DFT results

At the r2SCAN+D4 level, Ga4BAs5 (space group #119) (uniaxial strain ε = +1% along [100]) shows an atomic volume of 20.7 Å^3/atom.
At the r2SCAN+D3(BJ) level, TeSe3O8 (space group #40) (uniaxial strain ε = -1% along [010]) shows an a-axis length of 5.136 Å, a lattice constant b of 11.76 Å, a lattice parameter c of 11.88 Å, a volumetric mass density of 4.557 g/cm³, a mean distance to the closest neighbouring atom of 1.718 Å and a shortest Se–neighbor distance in the first coordination shell of 1.636 Å.
At the N12 level, MgSc2InN (space group #123) shows a DOS near E_F (about ±0.2 eV) of 0.219 states/eV per atom.
According to HSE06 hybrid DFT, Cs3K2AgSb2 (space group #166) (-4.5% equibiaxial strain in (0001)) (remark: without LO-TO splitting) has a highest phonon wavenumber at q = 0 (without LO–TO splitting) of 169 cm⁻¹.
According to GGA-PBEsol, RuCu5 (space group #65) (remark: without LO-TO splitting) has a highest phonon wavenumber at q = 0 (without LO–TO splitting) of 259 cm⁻¹.
At the PET-OMAD-S (machine-learned potential) level, Y2ScSi6 (space group #191) (remark: without LO-TO splitting) shows a highest phonon wavenumber at q = 0 (without LO–TO splitting) of 478 cm⁻¹.
At the GGA-PBEsol level, Ti6GaO (space group R-3) shows a ΔE_f of -0.88 eV/atom.
At the PET-OMAD-S (machine-learned potential) level, GePb4C4Sn (space group #82) shows an atomic volume of 19.8 Å^3/atom.
At the PET-OMat-S+D3(BJ) (machine-learned potential) level, WRe2S2Se4 (space group #8) (remark: without LO-TO splitting) shows a highest phonon wavenumber at q = 0 (without LO–TO splitting) of 406 cm⁻¹.
According to LDA (VWN), Ni6In2C (space group #225) has a DOS near E_F (about ±0.2 eV) of 0.659 states/eV per atom.
According to r2SCAN meta-GGA, Ag4Hg2Si2Te5Se3 (space group #1) (remark: doubtful: this method may have relaxed the cell to another structure than the given one) has a computed VBM–CBM gap of 0.98 eV.
At the rev-vdW-DF2 level, PtSSe (space group #156) (at 2 gigapascals) shows a DOS near E_F (about ±0.4 eV) of 0.250 states/eV per atom.
According to GGA-PBEsol, Sc4Ni3PtSb4 (space group #215) has a ΔE_f of -1.00 eV/atom.
At the GGA-PBEsol level, BaRhSnGe2 (space group #107) (same cell size and shape as BaNiSnGe2) shows a DOS near E_F (about ±0.2 eV) of 0.338 states/eV per atom, an orientationally averaged unscreened plasma frequency of 4.122 eV, an ab-plane unscreened plasma frequency of 3.961 eV, a c-axis unscreened plasma energy of 4.427 eV, a product of resistivity and electron mean free path, averaged over directions of 19.77 10⁻¹⁶ Ω m² and a ρ_0λ within the basal plane of 21.57 10⁻¹⁶ Ω m².
At the r2SCAN meta-GGA level, D022 TaAl3 (space group I4/mmm) shows an a-axis length of 3.836 Å, a lattice parameter c of 8.504 Å, a volumetric mass density of 6.951 g/cm³, a mean distance to the closest neighbouring atom of 2.712 Å, a shortest Ta–neighbor distance in the first coordination shell of 2.712 Å and a longest Ta bond length in the first coordination shell of 2.863 Å. Measurements on it find a = 3.85 Å (TiAl3 type (DO22)) and a density of 7.02 g/cm³ (298 K).
According to PET-OMat-S (machine-learned potential), ordered Sn0.25Ge0.125Si0.625 (space group #156) (-0.8% equibiaxial strain in (0001)) has an atomic volume of 24.1 Å^3/atom.